O3 Pb1 Se1, free-standing 2D crystal by WC → electron effective mass 0.49 electron masses
ordered W₀.₂₅Mo₀.₇₅S₂ in Pmm2, #25 by PBE+D3(BJ) (remark: doubtful) → electron effective mass 0.67 electron masses
Al1 In1 N3 Sc1 in Cm, #8, Cm configuration, 29% heteroatomic pairs by PBEsol → electron effective mass 0.24 electron masses
ordered Ge₀.₅Si₀.₅O₂ in P6̄m2, #187, at p = 8 GPa by r2SCAN → electron effective mass 0.57 electron masses